First-principles data

crystal; system; theory; remark; mean harmonic wavenumber weighted by IR intensity [cm⁻¹]; harmonic frequency of the deuterated isotopologue (D replacing H) [cm⁻¹]
amorphous SiO2 slab bearing 4.1 OH per square nanometer of surface; "band of the bend of CH bonded to two C and Hf (mixed with the C-C stretch of CH bonded to two C and Hf; the highest in wavenumber of 6 such; 2 modes per cell) at the reacting site after the step O-H* + (O)2Hf(C5H5)(NMe2)* → (O)3Hf(C5H5)* + HNMe2 (earlier: HfCp(NMe2)3 binds at O-H and loses NMe2 as HNMe2, then the grafted group loses NMe2 as HNMe2 to another O-H), cell area 1.5 nm²"; r2SCAN+rVV10; "such values missed their lab check in r2SCAN+rVV10; one small patch, and a learned potential made the glass; the product may have lower forms"; 1465; 1351